Compound & Symmetry & Case & Functional & Electron work function [eV] \\
\hline
Mg2PtSn & P4/mmm & (110) surface, 8.9 Å film & r2SCAN & 4.03 \\
intermetallic Ta$_{8}$V(110) surface & I4/mmm, tetragonal & film 13.8 angstroms in thickness & r²SCAN+SOC & 4.84 \\